Sc₄Pd₂Al (R3̄m, no. 166), neutral Al self-interstitial (Alᵢ), 28-atom cell, from the pure elements; PBEsol; E_f: -1.10 eV
In₂Ga₃P₄Sb (P1, no. 1), neutral In vacancy (V_In) (site 1 of 2), 30-atom cell, from the pure elements; MACE-MPA-0+D3(BJ) (machine-learned potential); E_f: 2.73 eV
Ru₅CuAl₆ (Immm, no. 71), neutral N at an interstitial site (Nᵢ), 24-atom cell, from the pure elements; PBEsol; E_f: 1.03 eV
Ru₂Ni₅Ge₂Si₂ (P3m1, no. 156), neutral Ru-on-Si antisite (Ru_Si) (11-fold site), 33-atom cell, from the pure elements; HSE06 (remark: doubtful: it includes the strain energy of another functional's geometry); E_f: 3.48 eV
vacancy-ordered double perovskite Rb₂TeI₆ (P4/mnc, no. 128), neutral I vacancy (V_I) (3-fold site), 36-atom cell, from the pure elements; LDA (remark: doubtful: it includes the strain energy of another functional's geometry); E_f: 1.66 eV
Ti5Nb2C6N (P1), neutral Ti vacancy (site 5 of 5), 28-atom cell, from the pure elements; optB86b-vdW (remark: doubtful: it includes the strain energy of another functional's geometry); E_f: 7.03 eV
Sr₂Pd₃AsP₂ (Immm, no. 71), neutral Sr vacancy (V_Sr) (next to 4 As, 2 P and 8 Pd), 32-atom cell, from the pure elements; PBEsol; E_f: 3.97 eV
Si2CGe (Pm), neutral Si vacancy (site 8 of 8), 32-atom cell, from the pure elements; HSE06 (remark: doubtful: it includes the strain energy of another functional's geometry); E_f: 1.75 eV
ScZrTiAl (P4/nmm), neutral Zr-on-Ti antisite, 32-atom cell, from the pure elements; LDA (remark: doubtful: it includes the strain energy of another functional's geometry); E_f: -0.24 eV
CaInN (P4/nmm, no. 129), neutral N vacancy (V_N), 24-atom cell, from the pure elements; HSE06 (remark: doubtful: it includes the strain energy of another functional's geometry); E_f: 0.05 eV
Sc₂PAs (R3̄m, no. 166), neutral Li at an interstitial site (Liᵢ), 28-atom cell, from the pure elements; PET-OMAD-S (machine-learned potential); E_f: 0.54 eV
Nb₄Pd₅ (I4/mmm, no. 139), neutral Pd-on-Nb antisite (Pd_Nb), 27-atom cell, Pd-rich; r2SCAN; E_f: -0.78 eV
Mg₂GaAl₃O₈ (R3m, no. 160), neutral Al-on-Mg antisite (Al_Mg) (6-fold site), 56-atom cell, from the pure elements; r2SCAN; E_f: 1.10 eV
ZnO (Pbca, no. 61), neutral Zn vacancy (V_Zn), 32-atom cell, Zn-rich; r2SCAN; E_f: 5.93 eV
Ag₂GaAlSe₄ (I4̄, no. 82), neutral Ag-on-Ga antisite (Ag_Ga), 32-atom cell, from the pure elements; PBEsol; E_f: 2.37 eV
HfCuGeSi (P4/nmm, no. 129), neutral Ge vacancy (V_Ge), 32-atom cell, from the pure elements; PBEsol; E_f: 1.72 eV
Ga₄AlP₂As₃ (P1, no. 1), neutral P vacancy (V_P) (next to 4 Ga), 30-atom cell, from the pure elements; SevenNet-l3i5 (machine-learned potential); E_f: 2.77 eV
SrBi₂SnO₆ (R3, no. 146), neutral O self-interstitial (Oᵢ), 30-atom cell, from the pure elements; MACE-MPA-0+D3(BJ) (machine-learned potential); E_f: 0.46 eV
HfTaNbC3 (P4mm), neutral C vacancy (next to 1 Hf, 4 Nb and 1 Ta), 48-atom cell, from the pure elements; PET-OMat-S (machine-learned potential); E_f: 0.38 eV
Pb₄SSe₃ (Imm2, no. 44), neutral Pb-on-Se antisite (Pb_Se) (site 2 of 2), 32-atom cell, from the pure elements; LDA (remark: doubtful: it includes the strain energy of another functional's geometry); E_f: 2.44 eV
ScZrZn₂ (P4/mmm, no. 123), neutral Zn-on-Zr antisite (Zn_Zr), 32-atom cell, from the pure elements; HSE06 (remark: doubtful: it includes the strain energy of another functional's geometry); E_f: 0.50 eV
CaIr2SiGe (I4mm), neutral Si-on-Ge antisite, 25-atom cell, from the pure elements; PBEsol; E_f: -0.66 eV
Ga5AlP4Sb2 (Pmm2), neutral Al vacancy, 48-atom cell, from the pure elements; r2SCAN (remark: doubtful); E_f: 4.60 eV
Mn₂AlSi (P4/mmm, no. 123), neutral Al vacancy (V_Al), 32-atom cell, from the pure elements; r2SCAN+rVV10 (remark: doubtful: it includes the strain energy of another functional's geometry); E_f: 0.85 eV